[WC] Y4SeS5 (Cm) (remark: doubtful: it includes the strain energy of another functional's geometry): alloy formation enthalpy from the C2/m parent compounds Y2Se3 and Y2S3 = -1.893 meV atom⁻¹